DFT results

Task: estimate the revTPSS result for ZrSc3Mo6Cr2 [R3m].
Answer: electronic DOS in a window of about ±0.4 eV centered on the Fermi energy 1.012 states/eV per atom

Q: What does r²SCAN+SOC give for hexagonal Sn2Ba [#194]?
A: The electronic DOS in a window of about ±0.4 eV centered on the Fermi energy is 0.281 states/eV per atom.

Q: What does PBEsol give for orthorhombic Zn2Fe2OSe3 [#21] (lattice parameters set to Fe2Zn2OTe3 values)?
A: The electronic DOS in a window of about ±0.4 eV centered on the Fermi energy is 0.752 states/eV per atom, the highest zone-center phonon frequency of the computed cell is 306.1 cm⁻¹ and the maximum spin magnetic moment on a single atom is 3.081 μB.

Q: What does OFR2 give for tetragonal TiNbSi [#139]?
A: The electronic DOS in a window of about ±0.4 eV centered on the Fermi energy is 0.644 states/eV per atom.

Task: estimate the HSE06 result for rhombohedral Pt3RuCa2 [#166].
Answer: electronic DOS in a window of about ±0.4 eV centered on the Fermi energy 0.537 states/eV per atom

Q: What does LDA give for trigonal MoSi5C6 [#156]?
A: The electronic DOS in a window of about ±0.4 eV centered on the Fermi energy is 0.183 states/eV per atom.

Q: What does OFR2 give for Li2CaMg3Au6 [Cmmm]?
A: The electronic DOS in a window of about ±0.4 eV centered on the Fermi energy is 0.313 states/eV per atom and the ΔE_mix vs. P4/mmm CaMgAu2 and P4/mmm LiMgAu2 is 37.70 meV/atom.

Task: estimate the TPSS result for monoclinic Al4La4SeS [#12].
Answer: electronic DOS in a window of about ±0.4 eV centered on the Fermi energy 0.419 states/eV per atom

Q: What does PBEsol give for monoclinic CdZnPd10 [#12]?
A: The electronic DOS in a window of about ±0.4 eV centered on the Fermi energy is 1.140 states/eV per atom, the Voigt–Reuss–Hill shear modulus is 55.36 GPa, the VRH-averaged elastic modulus E is 151.1 GPa, the νH is 0.364, the longitudinal sound speed in the polycrystalline material is 4.715 km/s and the polycrystalline transverse sound velocity is 2.178 km/s.

Q: What does HSEsol give for trigonal Pt5Se6Te4 [#156] (+1.5% axial strain in the [11-20] direction)?
A: The electronic DOS in a window of about ±0.4 eV centered on the Fermi energy is 0.256 states/eV per atom.

Q: What does HISS give for orthorhombic Ni5CoLi3Ge3 [#44]?
A: The electronic DOS in a window of about ±0.4 eV centered on the Fermi energy is 0.325 states/eV per atom and the ΔE_mix vs. Fm-3m LiCo2Ge and Fm-3m LiNi2Ge is 3.526 meV/atom.

Q: What does r²SCAN+SOC give for orthorhombic Rh5WMo2 [#38]?
A: The electronic DOS in a window of about ±0.4 eV centered on the Fermi energy is 0.742 states/eV per atom and the ΔE_mix vs. Amm2 Mo3Rh5 and Amm2 W3Rh5 is -5.649 meV/atom.

Q: What does PBEsol give for Al6BSb7 [R3m]?
A: The electronic DOS in a window of about ±0.4 eV centered on the Fermi energy is 0.061 states/eV per atom, the Voigt–Reuss–Hill shear modulus is 29.88 GPa, the VRH-averaged elastic modulus E is 76.26 GPa, the stiffness matrix element C11 is 97.43 GPa, the stiffness matrix element C12 is 36.03 GPa and the stiffness matrix element C13 is 31.95 GPa.

Q: What does TM give for triclinic silver(II) sulfate [#2] ((010) biaxial strain, ε = +1.5%)?
A: The electronic DOS in a window of about ±0.4 eV centered on the Fermi energy is 0.318 states/eV per atom.

Task: estimate the HISS result for monoclinic GaPdZr [#8].
Answer: electronic DOS in a window of about ±0.4 eV centered on the Fermi energy 0.429 states/eV per atom

Q: What does LDA give for monoclinic WMo2Ta3B6 [#5]?
A: The electronic DOS in a window of about ±0.4 eV centered on the Fermi energy is 0.335 states/eV per atom.